First-principles data

compound  system  theory  remark  net Rh loading per cycle at T = 300 °C [atoms/nm²]
thermal ALD of rhodium on Rh(111) with [RhCl(CO)2]2 as the precursor, followed by O2 and then CH3OH  doses: 10 Pa for 2 s then 100 Pa for 10 s then 100 Pa for 10 s, with 5 s purges  a mean-field microkinetic model on RPBE//rev-vdW-DF2 (worse than guessing on published processes)  this model missed its lab check; the model has no sink for the precursor's carbon, so any that stays limits growth; no growth of Rh, with solid RhO2 favoured; that may be false, as this functional puts deposition too far uphill; a gap in growth may be false, as a full layer can jam in the model  0.00